DFT results

Task: estimate the RPA result for RbPdF3 (Pm-3m).
Answer: J_1 (RPA, AFM positive) 48.13 meV